compound  symmetry  case  experimental value  functional  calculated band gap [eV]
lead zinc sulfide (PbZnS2)  P3m1  at 2 GPa  -  HSE06@PBE  1.31
rubidium rhenium oxide (Rb3ReO4)  Imm2  -  -  r2SCAN0  4.08
BaSrIn2P2  P-3m1  -  -  MS-PBEl  0.00
C7H8N4Se  P21  -  -  DSH  4.52
platinum silicide (Pt2Si3)  P-3m1  -  -  AM05  0.00
WCo7 intermetallic  Fm-3m  +2% biaxial strain in the (001) plane, other dimensions held  -  v2-sregTM  0.00
AgGa2S3Br  Cm  -  -  DD-r2SCANH  2.96
calcium indium aluminum selenide (CaInAlSe4)  I-4  -  -  HSE06  3.28
tantalum aluminum gallium phosphide (Ta6AlGaP)  P-6  on the lattice of Zr6AlGaP  -  HSE06  0.00
barium strontium oxide (BaSr3O3)  Ima2  -  -  vdW-DF3-opt2  0.33
D024 TiPt3  P63/mmc  +1.5% biaxial strain in the (10-10) plane  -  PBEsol  0.00
SiPd2  I4/mmm  +2.25% shear strain between [100] and [001]  unstrained SiPd2 (P-62m): band gap 0 eV (a metal, no gap)  PBEsol  0.00